Simulation summary

We ran r2SCAN on Na<sub>2</sub>SrTa<sub>2</sub>O<sub>7</sub> (space group I4/mmm, no. 139) and found that its net magnetic moment is 0.00 μB/atom.
We ran HSE06 on Tl<sub>2</sub>MoO<sub>4</sub> (space group P2<sub>1</sub>2<sub>1</sub>2<sub>1</sub>, no. 19) and found that its computed band gap is 4.07 eV.